{"compound": "Ba₂AgO₂F", "space_group": "R3̄m, #166", "method": "DFT-r2SCAN", "hole effective mass in the ab plane [m_0]": 5.3, "hole effective mass along c [m_0]": 18}
{"compound": "Ti₄TaRh₅", "space_group": "P4/mmm, #123", "method": "DFT-r2SCAN", "G [GPa]": 69.1, "Young's modulus E [GPa]": 187, "Poisson's coefficient ν": 0.35, "density ρ [g/cm³]": 9.88, "bulk modulus under hydrostatic loading [GPa]": 212, "Ranganathan–Ostoja-Starzewski anisotropy index": 0.28}
{"compound": "C14H14N12O6Zn", "space_group": "P-1", "method": "r²SCAN+rVV10", "elastic stiffness constant C44 [GPa]": 13.8, "elastic stiffness constant C55 [GPa]": 14.1, "elastic stiffness constant C66 [GPa]": 5.3, "elastic stiffness constant C14 [GPa]": 5.9, "elastic stiffness constant C15 [GPa]": 4.4, "elastic stiffness constant C16 [GPa]": -0.5}
{"compound": "C₁₂H₁₁ClN₄O", "space_group": "P1̄, #2", "method": "r²SCAN+rVV10 shifted to the HSE06 gap", "zero-frequency electronic refractive index": 1.82, "optical dielectric constant": 3.32, "refractive index at 589 nm": 1.88, "Δn(λ → ∞)": 0.400, "double refraction for 589 nm light": 0.476, "Abbe no.": 17}
{"compound": "RbAu3Tl4", "space_group": "P4/mmm", "method": "DFT-r2SCAN", "Au–Au nearest-neighbor distance [Å]": 2.75, "minimum Au–Tl interatomic distance [Å]": 2.95, "minimum Rb–Au interatomic distance [Å]": 3.77}
{"compound": "Fr₄CuSb₂Cl₁₂", "space_group": "C2/m, #12", "method": "r²SCAN+rVV10", "N(EF) [per eV per atom]": 0.11}
{"compound": "Sr₂SnAs₂", "space_group": "P4/mbm, #127", "method": "r²SCAN+rVV10", "strontium 4d density of states at the Fermi energy per eV per strontium atom": 0.30, "tin 5s density of states at the Fermi energy per eV per tin atom": 0.053, "tin 5p density of states at the Fermi energy per eV per tin atom": 0.55, "arsenic 4s density of states at the Fermi energy per eV per arsenic atom": 0.059, "arsenic 4p density of states at the Fermi energy per eV per arsenic atom": 0.35}
{"compound": "TlCdScF6", "space_group": "Imma", "method": "DFT-r2SCAN", "average electron effective mass [m_0]": 1.50}
{"compound": "NiPt₂Sn₄", "space_group": "R3̄m, #166", "method": "DFT-r2SCAN", "λ_dip (reflectance) [nm]": 570, "reflectivity at the dip wavelength [%]": 55}
{"compound": "La₂Pt₄Zn₃Ge", "space_group": "P4̄m2, #115", "method": "DFT-r2SCAN", "minimum Pt–Zn interatomic distance [Å]": 2.49, "minimum Pt–Ge interatomic distance [Å]": 2.52, "minimum La–Pt interatomic distance [Å]": 3.23}
{"compound": "MoMnAs₂", "space_group": "Pmn2₁, #31", "method": "DFT-r2SCAN", "site-resolved magnetic moment (Mo) [μB]": -0.11, "site-resolved magnetic moment (Mn) [μB]": 3.38}
{"compound": "Ti₂V₃Cr", "space_group": "R3̄m, #166", "method": "DFT-r2SCAN", "magnetization [T]": 0.27, "P(EF) [%]": -63}
{"compound": "C₅H₉N₃", "space_group": "P2₁/c, #14", "method": "r²SCAN+rVV10", "elastic stiffness constant C44 [GPa]": 10.7, "elastic stiffness constant C55 [GPa]": 7.2, "elastic stiffness constant C66 [GPa]": 9.1, "elastic stiffness constant C15 [GPa]": 6.8, "elastic stiffness constant C25 [GPa]": 0.8, "elastic stiffness constant C35 [GPa]": -3.4}
{"compound": "Y₂AgAu₃Zn₄", "space_group": "P4̄m2, #115", "method": "DFT-r2SCAN", "theoretical band gap [eV]": 0.00}
{"compound": "Ag2MgCr2O8", "space_group": "Amm2", "method": "DFT-r2SCAN", "mh* along a [m_0]": 3.0, "hole effective mass along c [m_0]": 3.8, "effective hole mass parallel to b [m_0]": 6.9}
{"compound": "MnFeRhGa", "space_group": "P4̄m2, #115", "method": "DFT-r2SCAN", "iron electric field gradient (Vzz) [×10²¹ V/m²]": 6.26, "η of the EFG at Fe": 0.84, "rhodium electric field gradient (Vzz) [×10²¹ V/m²]": 3.85, "η of the EFG at Rh": 0.55}
{"compound": "K₂LiMnBr₅", "space_group": "Cmc2₁, #36", "method": "r²SCAN+U+rVV10", "volume per atom [Å^3/atom]": 29.1}
{"compound": "Sc₆Sn₂O", "space_group": "Fm3̄m, #225", "method": "DFT-r2SCAN", "site-resolved magnetic moment (Sc) [μB]": 0.34, "site-resolved magnetic moment (Sn) [μB]": -0.06}
{"compound": "RuMo2Te4", "space_group": "P1", "method": "r²SCAN+rVV10", "Mo–Mo nearest-neighbor distance [Å]": 2.63, "minimum Ru–Te interatomic distance [Å]": 2.64, "minimum Mo–Te interatomic distance [Å]": 2.70}
{"compound": "CsBe₂PH₂", "space_group": "Cmcm, #63", "method": "DFT-r2SCAN", "mh* along a [m_0]": 0.69, "hole effective mass along c [m_0]": 2.1}
{"compound": "BaTiNiAs2", "space_group": "I-4m2", "method": "DFT-r2SCAN", "B/G": 2.02, "longitudinal acoustic velocity [km/s]": 4.36, "transverse speed of sound [km/s]": 2.38, "average sound velocity [km/s]": 2.66, "TD [K]": 284, "minimum lattice thermal conductivity κ_min [W/m·K]": 0.65}
{"compound": "NiSiSb", "space_group": "P21/c", "method": "DFT-r2SCAN", "volume-specific absorption cross-section σ_abs/V of a small sphere in H₂O (400–700 nm) [μm²/μm³]": 7.3, "volume-specific absorption cross-section σ_abs/V of a small sphere in H₂O (700–1350 nm) [μm²/μm³]": 2.0}
{"compound": "Ba₂AgAu₄Si₃", "space_group": "P4̄m2, #115", "method": "DFT-r2SCAN", "plasma frequency ωp [eV]": 4.28, "rms band velocity at the Fermi level [×10⁵ m/s]": 6.24, "electrical resistivity times electron MFP [×10⁻¹⁶ Ω m²]": 17.9, "smallest intraband plasma frequency [eV]": 3.27, "largest intraband plasma frequency [eV]": 4.71, "ρλ product along the best axis [×10⁻¹⁶ Ω m²]": 14.4}
{"compound": "In2SnI8", "space_group": "C2/m", "method": "r²SCAN+rVV10", "volume per atom [Å^3/atom]": 43.4}
{"compound": "BiPd₂O₄", "space_group": "I4₁/a, #88", "method": "DFT-r2SCAN", "plasma frequency ωp [eV]": 1.55, "rms band velocity at the Fermi level [×10⁵ m/s]": 1.54, "electrical resistivity times electron MFP [×10⁻¹⁶ Ω m²]": 35.2, "smallest intraband plasma frequency [eV]": 0.48, "largest intraband plasma frequency [eV]": 1.86, "ρλ product along the best axis [×10⁻¹⁶ Ω m²]": 24.9}
{"compound": "Ba₂Rh₅Si₄", "space_group": "Fmmm, #69", "method": "DFT-r2SCAN", "ρλ figure of merit along the worst transport axis [×10⁻¹⁶ Ω m²]": 37.2}
{"compound": "Ru₂RhAl₃", "space_group": "Cmmm, #65", "method": "DFT-r2SCAN", "Bader volume averaged over Ru sites [Å^3]": 21.8, "Bader volume averaged over Rh sites [Å^3]": 20.9, "Bader volume averaged over Al sites [Å^3]": 5.0}
{"compound": "Mn₂AuI₈", "space_group": "C2/m, #12", "method": "r²SCAN+U+rVV10", "manganese 3d density of states at the Fermi energy per eV per manganese atom": 0.12, "gold 5d density of states at the Fermi energy per eV per gold atom": 0.014, "iodine 5p density of states at the Fermi energy per eV per iodine atom": 0.23}
{"compound": "ThAu", "space_group": "Cmcm, #63", "method": "DFT-r2SCAN", "magnetization [T]": 0.10, "P(EF) [%]": -12}
{"compound": "Hf4MnN2", "space_group": "Cmcm", "method": "DFT-r2SCAN", "plasma frequency ωp [eV]": 2.55, "rms band velocity at the Fermi level [×10⁵ m/s]": 3.08, "electrical resistivity times electron MFP [×10⁻¹⁶ Ω m²]": 25.5, "smallest intraband plasma frequency [eV]": 1.32, "largest intraband plasma frequency [eV]": 3.86, "ρλ product along the best axis [×10⁻¹⁶ Ω m²]": 11.7}
{"compound": "NaNb₂PS₁₀", "space_group": "C2/c, #15", "method": "r²SCAN+SOC", "magnitude of the valence-band spin splitting [meV]": 0.00, "spin-splitting parameter α of the valence band [eV Å]": 0.00, "conduction-band spin splitting [meV]": 0.00, "conduction band spin splitting parameter αc [eV Å]": 0.00}
{"compound": "monoclinic ZrO₂", "method": "DFT-r2SCAN", "average electron effective mass [m_0]": 1.80}